Calculations on [Au(SO4)(OH)]2− in water (linear, singlet, ligand bound by 1 sulfuryl O; ligand, in any protonation state: sulfate) with ωB97M-V/SMD//B3LYP-D4 with no outer waters yield an IAO charge on Au of 0.47 e, an IAO-derived net charge of bound SO4 of -1.77 e, an OH ligand charge (IAO) of -0.70 e and a highest IAO charge on any H atom of 0.379 e.
With ωB97M-V/SMD//B3LYP-D4 with no outer waters, we obtain for the [Au(C2H3N3)2(H2O)2]3+ cation in aqueous media (square planar, singlet, ligand bound by 2 ring N, protonated at ring N ×2; ligand, in any protonation state: 1,2,4-triazole) an IAO charge on Au of 1.52 e, a mean intrinsic atomic orbital charge per 1,2,4-triazole ligand of 0.48 e, an average IAO charge per water ligand of 0.26 e and a highest IAO charge on any H atom of 0.475 e.
Calculations on the [Au(C10H13N2O8)(OH)]³⁻ anion in water (linear, singlet, ligand bound by 1 carboxyl O, protonated at amine N; ligand, in any protonation state: ethylenediaminetetraacetate) with ωB97M-V/SMD//B3LYP-D4 with no outer waters yield an IAO charge on Au of 0.46 e, an intrinsic atomic orbital charge on the ethylenediaminetetraacetate ligand of -2.76 e, an OH ligand charge (IAO) of -0.70 e and a highest IAO charge on any H atom of 0.378 e.
Calculations on the aqueous [Au(C2H4NO2)(OH)(H2O)]⁺ ion (square planar, singlet, ligand bound by 1 amine N and 1 carboxyl O; ligand, in any protonation state: glycinate) with ωB97M-V/SMD//B3LYP-D4 with no outer waters yield an IAO charge on Au of 1.47 e, a q_IAO(glycinate) of -0.21 e, an OH ligand charge (IAO) of -0.50 e, a total IAO partial charge of the H₂O ligand of 0.24 e and a highest IAO charge on any H atom of 0.465 e.